First-principles data

Ba2ZrPbO6 (space group P4/mmm, no. 123) by SCAN → shear modulus (Hill average) 86.46 GPa, Young's modulus (Hill average) 216.6 GPa, elastic constant C11 283.1 GPa, elastic constant C12 78.29 GPa, elastic constant C13 79.19 GPa